Crystal	Space group	Method	r2SCAN band gap with spin-orbit coupling [eV]
AgRhSnS4	Imma	r²SCAN+SOC	0.89
SrPtH3	C2/c	r²SCAN+SOC	1.63
Fr3RbS2	P-4m2	r²SCAN+SOC	1.72
SiSeS	Ima2	r²SCAN+SOC	2.56
Bi6SeO12	R-3	r²SCAN+SOC	2.16
ordered K0.5Na2.5Bi	P3m1	r²SCAN+SOC	0.00
BaBe2(PO4)2	P-3m1	r²SCAN+SOC	5.67
NaYMgWO6	P21	r²SCAN+SOC	3.91
AgHgBr3	Cmc21	r²SCAN+SOC	1.15
Fr4KCl5	Immm	r²SCAN+SOC	4.80
CsRb2VO4	Pmn21	r²SCAN+SOC	4.09
α-beryllium dihydride	Ibam	r²SCAN+SOC	6.00